Computed values

When Cs2PtF4Cl2 (I4/mmm) is calculated with PBEsol, the calculated min. direct gap is 1.971 eV. We ran LDA on MgZnGa4O8 (R3m) and found that its calculated largest eigenvalue gap in the neighborhood of the Fermi level is 2.139 eV and its calculated HOMO-LUMO energy gap ΔEHL is 2.139 eV. In experiments on Zn0.5Mg0.5Ga2O4 (alloy, spinel, Fd-3m), the optical gap is 4.75 eV (single crystal, 298 K, direct, from α² extrapolation, optical absorption). We ran HSE06 on Bi_Hg in Ag2HgSnSe2Te2 (Fmm2, orthorhombic) (1 of 4 replaced) and found that its density of states within about 0.4 eV of the Fermi energy is 0.108 states/eV per atom. We ran N12 on an ordered In0.4Al0.6N(100) slab (C2, monoclinic) (film thickness 10.9 Å) and found that its VBM depth below vacuum is 3.78 eV. We ran TPSS on ordered Ge3.5Si1.5C3 (Cm, monoclinic) (remark: doubtful: it includes the strain energy of another functional's geometry) and found that its formation energy is 0.49 eV atom⁻¹. When VWAl (P3m1) is calculated with MACE-MPA-0 (machine-learned potential), the softest optical mode frequency at q = 0 (negative if unstable) is 164.8 cm-1. When a neutral Rb vacancy (6-fold site) in Rb4IrO4 (C2/m) (36-atom cell) is calculated with r2SCAN0 (remark: doubtful: the k-mesh, or the interpolation on it, may be too coarse), the calculated HOMO-LUMO energy gap ΔEHL is 0.542 eV. When a (0001) surface slab of BaSn3 (approx. thickness 8 Å, Ge instead of the outermost Sn) is calculated with LDA (remark: doubtful), the vacuum work function is 3.07 eV. We ran r2SCAN on Sb_As (q = 0) (next to 3 Ga and 1 In) in ordered In0.25Ga0.75As0.75Sb0.25 (Pm, monoclinic) (32 atoms/cell) and found that its avg. 1NN radial relaxation around the defect (+ outward, − inward) is 0.134 Å and its maximum displacement of a host atom from its unrelaxed position is 0.140 Å. When a TiNiSi-type MnNiGe(010) slab (film thickness 7.3 Å) is calculated with N12, the net spin moment is 1.17 Bohr magnetons per atom. We ran SevenNet-0 (machine-learned potential) on Pt_Co in full-Heusler Co2FeAl (1 of 16 replaced) and found that its substitution energy is -0.50 eV. When the (010) face of dimolybdenum carbide (Mo2C) (Pnnm, orthorhombic) (film thickness 10.4 Å) is calculated with PBEsol, the vacuum work function is 3.82 eV. Experimentally, Mo2C (phase not stated) has a work function of 4.74 eV. When Zr2Ti2CN3 (R3m) is calculated with PBEsol, the density of states within about 0.2 eV of the Fermi energy is 0.339 states/eV per atom. When a (10-10) surface slab of Mg6MnGa2 (≈14-Å-thick layer with the outermost Ga substituted by Al, indices in the ordered crystal's lattice basis) is calculated with HSE06, the net spin moment is 0.46 Bohr magnetons per atom. We ran MS2 on an ordered Cd0.8Hg0.2S(100) slab (Imm2, orthorhombic) (film thickness 8.3 Å) and found that its VBM depth below vacuum is 6.03 eV. We ran r2SCAN on the (10-11) surface of Ti2N (P-31m) (12.9 Å film) and found that its calculated VBM–CBM gap is 0.00 eV.